DFT results

crystal, space group, system, method, remark, result
amorphous InGaZnO4 with a low mass density of 5.53 g cm⁻³, -, "Ga atom (bonded to 4 O; 3.88 Å from the defect) at an O vacancy (charge 0; the missing O was bonded to 1 In and 2 Ga; nearest metals Ga at 1.5 Å, In at 1.7 Å, Ga at 2.5 Å, Zn at 3.3 Å and In at 3.4 Å)", r²SCAN, such values missed their lab check; a learned potential made the glass, ⁷¹Ga C_Q 18.4 MHz; ηQ 0.68
gas-phase reaction Si(OMe)3(OiPr) → Si(OMe)2(OiPr) + OMe, -, -, ωB97M(2)//PBE0-D3(BJ), not checked against measurements, BDE_298 520.2 kJ/mol
pristine TiN (100) facet, -, "C atom (bonded to 2 H, C and Al; one of 2 alike) of intact adsorbed AlEt3, areal coverage of 0.86 per square nanometer", PBEsol ΔSCF on r2SCAN+rVV10 geometries, not checked against measurements; the hole is probably overscreened in this small cell, "core-level C 1s binding-energy shift (relative to C bonded to 2 H, C and Al in gaseous AlEt3, after adding the adsorbate-free surface's work function) -2.07 eV"
HexSH adsorbed on bare W(110), -, "coverage 0.88 per nm², reacted: split into C6H13S (on W) and H (on W), 1 S-H bond opened", r2SCAN+rVV10, this method missed its lab check; other products may be lower, "reaction energy for chemisorption from the gas, with reaction at the surface (negative = exothermic) -4.10 eV"
cubic niobium nitride (NbN), Fm-3m, "under (001)[110] shear, all other stress components relaxed", r²SCAN, "in r2SCAN the structure is unstable, or nearly so, even before it's strained", deformation energy (17.5% strain in shear) 73.0 meV atom⁻¹; deformation energy (21% strain in shear) 99.0 meV atom⁻¹; deformation energy (24.5% strain in shear) 130.2 meV atom⁻¹; deformation energy (28% strain in shear) 167.9 meV atom⁻¹; deformation energy (31.5% strain in shear) 214.0 meV atom⁻¹; deformation energy (35% strain in shear) 269.6 meV atom⁻¹
Ta(CH2)(CH3)* on Al-terminated Al3Ta(110), -, -, r2SCAN+rVV10//rev-vdW-DF2, the same calculation in rev-vdW-DF2 missed its lab check, formation energy E_f with respect to solid tantalum and gaseous CH4 and H2 2.17 eV
gaseous NiF2, -, name: nickel difluoride, ωB97X-D3(BJ), -, center–ligand internuclear distance R(Ni–F) 1.713 angstrom; angle F-Ni-F 180 °
CH3C(CH)CHC(CH2)CH3* → CH3C(CH)CHC(CH)CH3* + H* on Ru(10-15), -, -, optB88-vdW//rev-vdW-DF2, not checked against measurements, reaction energy for separately adsorbed reactants and products -0.40 eV